Simulation summary

- reaction MoHCp(CO)3* → MoHCp(CO)2* + CO* on Mo(110) precovered with 9.1 CO per nm², 1.75 nm² cell: harmonic transition-state theory on RPBE//rev-vdW-DF2 (remark: the saddle has no imaginary mode on a rigid slab; may be too fast, as any rise to the separated fragments isn't counted) log10(kf/s⁻¹) at 200 °C 10.8, log10(kf/s⁻¹) at 300 °C 11.2, log10(kf/s⁻¹) at 400 °C 11.4
- the reaction HCOOH* → COOH* + H* on Rh(111) precovered with 1.9 acac per nm², 1.57 nm² cell, acac: acetylacetonate: harmonic transition-state theory on optB88-vdW//rev-vdW-DF2 (remark: the same calculation in rev-vdW-DF2 missed its lab check on clean surfaces' barriers) log10(kf/s⁻¹) at 200 °C 8.5, log10(kf/s⁻¹) at 300 °C 9.2, log10(kf/s⁻¹) at 400 °C 9.7, log₁₀(k_−1/s⁻¹), reverse step, per site with θ = 1 for each reacting adsorbate, T = 300 °C 2.9
- the reaction CH3CH(CH3)OH* → CH3C(CH3)OH* + H* on Ru(0001) precovered with 9.8 CO per nm², 1.02 nm² cell: harmonic transition-state theory on optB88-vdW//rev-vdW-DF2 (remark: the same calculation in rev-vdW-DF2 missed its lab check on clean surfaces' barriers; the barrier may be too high, as the path starts above the reactants' lowest state; the barrier may be too low, as DFT didn't follow the whole path; may be too fast, as any rise to the separated fragments isn't counted) log10(kf/s⁻¹) at 200 °C 1.7, log10(kf/s⁻¹) at 300 °C 3.6, log10(kf/s⁻¹) at 400 °C 5.0
- reaction IrO(EtCp)* → Ir(EtCp)* + O* on Ir(111): harmonic transition-state theory on RPBE//rev-vdW-DF2 (remark: an adsorbate's ring lies on the surface, and has nearly left its metal) log10(kf/s⁻¹) at 200 °C 12.9, log10(kf/s⁻¹) at 300 °C 13.1, log10(kf/s⁻¹) at 400 °C 13.1